1. MgSc$_2$N$_2$F$_2$ [#216]: DFT (PBE) V/N 13 Å³ per atom
2. CsKCl$_2$ [#12]: DFT (PBE) calculated electronic band gap 5.0 eV
3. FeCo4 [C2/m], (100) surface, 10.7 Å film: EAM (force field) E$_{surf}$ 2.2 J m⁻²
4. Sb$_4$Se$_3$Te$_3$ [#2], substitutional phosphorus impurity at the selenium site (6-fold site), 1 in every 9 substituted: PBE+D3(BJ) a-axis lattice constant 4.108 Å, unit-cell parameter b 7.073 Å, lattice parameter c 10.01 Å, average distance from the dopant site to its 6 nearest neighbors 2.879 Å, volumetric strain based on volume per atom -1.898 %